At the r²SCAN-D4//ωB97X-D3(BJ) level, the gas-phase dissociative ionization e⁻ + CoCp(CO) → CoCp⁺ + CO + 2 e⁻ (remark: not checked against measurements) shows a thermodynamic energy threshold E_thr at 0 K of 9.32 eV.
At the B2GP-PLYP-D3(BJ)//ωB97X-D3(BJ) level, the process OsBr3(g) + e⁻ → OsBr2(g) + Br⁺(g) + 2e⁻ (remark: not checked against measurements) shows a thermodynamic energy threshold E_thr at 0 K of 14.38 eV.
According to B2GP-PLYP-D3(BJ)//ωB97X-D3(BJ), the gas-phase dissociative ionization e⁻ + Hf(NMe2)3(OH) → Hf(NMe2)2(OH)⁺ + NMe2 + 2 e⁻ (remark: not checked against measurements) has a thermodynamic energy threshold E_thr at 0 K of 9.68 eV.
According to PBE0-D3(BJ)//ωB97X-D3(BJ), the gas-phase dissociative electron attachment e⁻ + Mo(EtCp)(CO) → Mo(EtCp)⁻ + CO (remark: not checked against measurements) has a thermodynamic energy threshold E_thr at 0 K of 1.49 eV.